Computed values

| formula | symmetry | case | method | one-dimensional root-mean-square displacement of antimony at 298 K from dispersion-corrected r2SCAN [Å] |
|---|---|---|---|---|
| Ti2Ta2Ga5Sb3 | P2 | element: Sb | r²SCAN+rVV10, harmonic | 0.068 |